First-principles data

Ga DB backed by three N atoms near the interface of SiO2 with the polar faces of GaN, 0.7 Å into the GaN from interface 1, the Ga face, (0001), of GaN against SiO2, total charge 0, reaction: among the atoms of Ga• + H2S, a step that breaks Ga-O, Ga-O and S-H and forms Ga-H and Ga-S
functional: DFT (r2SCAN)
remark: one path at one site in one model; not checked against measurements
energy difference between final and initial states, E_f − E_i: -1.14 eV

Ge dangling bond back-bonded to three O atoms near the GeO2/Ge(001) interface, 3.7 Å into the amorphous GeO2 from interface 2, total charge 0, reaction: Ge-H + NH3 → Ge-NH2 + H2
functional: r2SCAN+rVV10
remark: one path at one site in one model; the bonds that change differ from those named; the products have a lower arrangement; not checked against measurements
energy difference between final and initial states, E_f − E_i: 0.28 eV

an O vacancy near the interface of HfO2/SiO2 on Si0.75Ge0.25(001) strained to Si, 2.6 Å into the amorphous SiO2 from interface 1, the upper (001) face of Si0.75Ge0.25 against SiO2, total charge 0, reaction: among the atoms of Si-Si + HF, a step that breaks F-H and forms Hf-O, O-Hf, Si-H and Si-F
functional: HISS
remark: one path at one site in one model; the reactants have a lower arrangement; not checked against measurements
energy difference between final and initial states, E_f − E_i: -4.07 eV

Ge dangling bond back-bonded to three Ge atoms near the HfO2/Ge(001) interface, 0.6 Å into the Ge from interface 1, the upper (001) face of Ge against HfO2, total charge 0, reaction: Ge-H → bare Ge + H in a nearby bond
functional: HISS
remark: one path at one site in one model; the bonds that change differ from those named; not checked against measurements
energy difference between final and initial states, E_f − E_i: 1.41 eV